With r2SCAN meta-GGA, we obtain for Pt alloyed with Ge (T = 400 K) an E_seg at the most stable site of -1.15 eV and a volume change per dissolved impurity atom of -0.633 Å3.
With r2SCAN meta-GGA, we obtain for Au in Pt at 600 K an E_seg at the most stable site of -0.383 eV and a volume change per dissolved impurity atom of 1.98 Å3.
With r2SCAN meta-GGA, we obtain for Pt alloyed with Br (T = 400 K) an E_seg at the most stable site of -1.49 eV and a volume change per dissolved impurity atom of 5.98 Å3.